First-principles data

Ti3CN2 (100) surface (P21/m), 10.5 Å thick
functional: DFT-PBE
near-Fermi-level density of states (DOS, window half-width ≈ 0.2 eV): 0.411 states/eV per atom

Ta3Ga2, (100) film, about 10 Å thick, with Pb for the outermost Ga
functional: DFT-PBEsol
near-Fermi-level density of states (DOS, window half-width ≈ 0.2 eV): 0.608 states/eV per atom

AuSn2 (001) surface (I4/mmm), 19.4 Å thick
functional: WC
near-Fermi-level density of states (DOS, window half-width ≈ 0.2 eV): 0.383 states/eV per atom

YTe3 (Cmcm), isolated sheet, 1-layer
functional: PBE+D3(BJ)
remark: doubtful
near-Fermi-level density of states (DOS, window half-width ≈ 0.2 eV): 0.237 states/eV per atom

SnPb2CGe2 (I-4m2)
functional: DFT-PBEsol
near-Fermi-level density of states (DOS, window half-width ≈ 0.2 eV): 0.296 states/eV per atom

LuZrSb (100) surface (I4/mmm), 8.5 Å thick
functional: DFT-PBE
near-Fermi-level density of states (DOS, window half-width ≈ 0.2 eV): 1.163 states/eV per atom

TiAu, (110) surface slab, around 7 angstroms thick, outermost gold swapped out for palladium
functional: DFT (LDA)
near-Fermi-level density of states (DOS, window half-width ≈ 0.2 eV): 1.372 states/eV per atom
spin polarization around the Fermi energy: 4.28 %
maximum atom-resolved spin moment: 0.465 μB

rutile-type IrO2 (100) surface, 4.5 Å thick
functional: DFT-PBE
near-Fermi-level density of states (DOS, window half-width ≈ 0.2 eV): 0.909 states/eV per atom

MgMnN2 (110) surface (I-42d), 9.6 Å thick
functional: RPBE
remark: doubtful
near-Fermi-level density of states (DOS, window half-width ≈ 0.2 eV): 0.652 states/eV per atom

Sc2Al (P63/mmc)
functional: DFT-PBEsol
near-Fermi-level density of states (DOS, window half-width ≈ 0.2 eV): 1.311 states/eV per atom

AgAl (R-3m)
functional: optB88-vdW
near-Fermi-level density of states (DOS, window half-width ≈ 0.2 eV): 0.358 states/eV per atom

Ge3C (11-20) surface (P3m1), 9.1 Å thick
functional: DFT-PBE
remark: doubtful
near-Fermi-level density of states (DOS, window half-width ≈ 0.2 eV): 0.138 states/eV per atom

NiAs-type VP
functional: DFT-PBE
near-Fermi-level density of states (DOS, window half-width ≈ 0.2 eV): 0.619 states/eV per atom

RuRh2CoAl4 (110) surface (P4mm), 10.4 Å thick
functional: DFT-r2SCAN
near-Fermi-level density of states (DOS, window half-width ≈ 0.2 eV): 0.481 states/eV per atom

Zr2NbC2N (10-10) surface (P-3m1), 8.4 Å thick
functional: DFT-PBEsol
near-Fermi-level density of states (DOS, window half-width ≈ 0.2 eV): 0.425 states/eV per atom

Ir2AlSi2 (10-10) surface (P-3m1), 10.7 Å thick
functional: DFT-PBEsol
near-Fermi-level density of states (DOS, window half-width ≈ 0.2 eV): 0.372 states/eV per atom

NbSSe (P63mc)
functional: DFT (LDA)
near-Fermi-level density of states (DOS, window half-width ≈ 0.2 eV): 0.910 states/eV per atom

NbSiAs (P4/nmm), (100) surface, 5.2 Å film
functional: DFT (LDA)
near-Fermi-level density of states (DOS, window half-width ≈ 0.2 eV): 0.835 states/eV per atom

NiCu2 (I4/mmm)
functional: PW91
remark: doubtful
near-Fermi-level density of states (DOS, window half-width ≈ 0.2 eV): 0.678 states/eV per atom

AlB2 (11-20) surface (P6/mmm), 4.5 Å thick
functional: rev-vdW-DF2
near-Fermi-level density of states (DOS, window half-width ≈ 0.2 eV): 0.323 states/eV per atom

Li2AuGa (F-43m)
functional: r²SCAN+SOC
near-Fermi-level density of states (DOS, window half-width ≈ 0.2 eV): 0.283 states/eV per atom
average band velocity magnitude at E_F: 10.48 10⁵ m/s

NiAg3, (111) film, about 9 Å thick
functional: DFT-PBEsol
remark: doubtful
near-Fermi-level density of states (DOS, window half-width ≈ 0.2 eV): 0.543 states/eV per atom

ZrTiTe4 (P2/m), isolated sheet, 2-layer-thick film
functional: DFT (LDA)
remark: doubtful
near-Fermi-level density of states (DOS, window half-width ≈ 0.2 eV): 0.351 states/eV per atom

PdAuSn8 (010) surface (C222), 11.6 Å thick
functional: DFT-PBE
remark: doubtful
near-Fermi-level density of states (DOS, window half-width ≈ 0.2 eV): 0.478 states/eV per atom

Re3Co (10-10) surface (P63/mmc), 4.6 Å thick
functional: DFT-PBEsol
near-Fermi-level density of states (DOS, window half-width ≈ 0.2 eV): 1.033 states/eV per atom

HfVSe2Te2 (Pm)
functional: DFT-PBE
near-Fermi-level density of states (DOS, window half-width ≈ 0.2 eV): 0.455 states/eV per atom
spin polarization around the Fermi energy: 60.26 %
maximum atom-resolved spin moment: 1.902 μB

B2 RuAl (110) surface, 8.4 Å thick
functional: DFT-PBE
near-Fermi-level density of states (DOS, window half-width ≈ 0.2 eV): 0.853 states/eV per atom

Co2NiSi6 (100) surface (I4/mmm), 3.8 Å thick
functional: DFT-PBEsol
near-Fermi-level density of states (DOS, window half-width ≈ 0.2 eV): 0.495 states/eV per atom

hcp Ru (0001) surface (P63/mmc), 6.4 Å thick
functional: LDA (VWN)+SOC
near-Fermi-level density of states (DOS, window half-width ≈ 0.2 eV): 0.922 states/eV per atom

MnFeP2S6 (C2)
functional: DFT (LDA)
near-Fermi-level density of states (DOS, window half-width ≈ 0.2 eV): 0.861 states/eV per atom
spin polarization around the Fermi energy: -16.08 %
maximum atom-resolved spin moment: 3.715 μB

Ba2InBi (010) surface (Amm2), 8.0 Å thick
functional: DFT-PBE
near-Fermi-level density of states (DOS, window half-width ≈ 0.2 eV): 0.983 states/eV per atom

Nb3CN2 (Amm2)
functional: DFT-r2SCAN
near-Fermi-level density of states (DOS, window half-width ≈ 0.2 eV): 0.235 states/eV per atom